{"formula": "monoclinic HfO₂", "sg": "No. 14", "case": "Os substituting for Hf, charge -3, spin 1/2, about C1 symmetry, nucleus: O with 2 Hf at 2.02 to 2.13 Å and 1 Os at 2.09 Å, 2.09 Å from the atom with the most spin", "xc": "DD-PBE0 on HSE06 geometries", "remark": "this charge is never the stable one", "¹⁷O Fermi contact term [MHz]": 2.24, "axial component of the ¹⁷O hyperfine tensor, (A∥ − A_iso)/2 [MHz]": -1.17, "¹⁷O NQCC [MHz]": -2.56, "site spin magnetisation (Voronoi-cell integration) [electrons]": 0.011}
{"formula": "monoclinic ZrO2", "sg": "P21/c", "case": "Co on Zr's site, charge +2, spin 5/2, about C1 symmetry, nucleus: O with 1 Co at 1.73 Å and 2 Zr at 2.26 Å, 1.73 Å from the atom with the most spin", "xc": "r2SCAN on HSE06 geometries", "remark": "a lower, rearranged state exists; the ground state is unsure; in a test radical the isotropic part was over 25% off the all-electron value", "¹⁷O Fermi contact term [MHz]": -11.8, "axial component of the ¹⁷O hyperfine tensor, (A∥ − A_iso)/2 [MHz]": -6.61}
{"formula": "ordered Hf₀.₅Zr₀.₅O₂", "sg": "No. 7", "case": "defect pair of Mg substituting for Hf and C substituting for O, polar orthorhombic phase, Hf and Zr in alternate (001) planes, charge -1, spin 1/2, on the O site with 2 Hf and 1 Zr at a mean 2.11 Å, about C1 symmetry, nucleus: O with 2 Hf at 2.06 to 2.38 Å and 2 Zr at 2.14 to 2.18 Å, 2.51 Å from the atom with the most spin", "xc": "r2SCAN on HSE06 geometries", "remark": "in a test radical the isotropic part was over 25% off the all-electron value", "¹⁷O Fermi contact term [MHz]": -30.0, "axial component of the ¹⁷O hyperfine tensor, (A∥ − A_iso)/2 [MHz]": -5.68}
{"formula": "θ-Al₂O₃", "sg": "No. 12", "case": "defect pair of a H interstitial defect and Si substituting for Al, charge +1, spin 1/2, on the Al site with 4 O at a mean 1.77 Å, about C1 symmetry, nucleus: O with 3 Al at 1.76 to 1.86 Å, 2.27 Å from the atom with the most spin", "xc": "DD-PBE0 on HSE06 geometries", "remark": "this charge is never the stable one", "¹⁷O Fermi contact term [MHz]": -28.6, "axial component of the ¹⁷O hyperfine tensor, (A∥ − A_iso)/2 [MHz]": -5.35, "¹⁷O NQCC [MHz]": 3.02, "site spin magnetisation (Voronoi-cell integration) [electrons]": 0.030}